DFT results

HSE06 predicts that Ag2SiO3 (P212121) (+0.75% biaxial strain in the (001) plane) has a computed VBM–CBM gap of 2.07 eV.